Calculated properties

Task: estimate the HSE06 + transition-state theory with r2SCAN prefactors result for interstitial H in amorphous In2O3 (in cells of 150 atoms) (mean over sites) (remark: a learned potential made the glass; not checked against measurements; in r2SCAN it would probably ionise first at most sites; a larger cell would probably lower r2SCAN's barrier at most sites).
Answer: log10 hopping rate [s⁻¹], easiest (lowest-Ea) H hop among metals, charge -1, 100 °C 2.3, log10 hopping rate [s⁻¹], easiest (lowest-Ea) H hop among metals, charge -1, 250 °C 5.4 and log10 hopping rate [s⁻¹], easiest (lowest-Ea) H hop among metals, charge -1, 400 °C 7.2

Task: estimate the HSE06 + transition-state theory with r2SCAN prefactors result for vacant O site in amorphous In–Zn oxide (In:Zn = 5:1) (mean across sites) (remark: a learned potential made the glass; not checked against measurements; leaves out hops that are too fast for the theory, which lowers the mean).
Answer: log10 of the vacancy jump rate in Hz at 250 °C, lowest-barrier jump, charge state +2 7.4 and log10 of the vacancy jump rate in Hz at 400 °C, lowest-barrier jump, charge state +2 8.7

Q: What does r2SCAN + transition-state theory give for an O vacancy holding one H in amorphous Ga-Sn-Zn oxide (Ga:Sn:Zn = 1:2:4) (mean over sites) (remark: a learned potential made the glass; not checked against measurements)?
A: The log10 hopping rate [s⁻¹], easiest (lowest-Ea) H hop among metals, charge +1, 100 °C is -6.7, the log10 hopping rate [s⁻¹], easiest (lowest-Ea) H hop among metals, charge +1, 250 °C is -1.0 and the log10 hopping rate [s⁻¹], easiest (lowest-Ea) H hop among metals, charge +1, 400 °C is 2.2.